Computed values

Ba3La3AsP2Se3 in Cm by DFT-PBEsol (remark: doubtful) => mean electron mass 0.33 m_e
Bi2S2Se in Immm by DFT-r2SCAN => mean electron mass 0.18 m_e
BaSeAs2O8 in C2/m by BLYP+D3 => mean electron mass 0.74 m_e
ZnBa2PAs in P2_1/m by DFT-r2SCAN => mean electron mass 0.32 m_e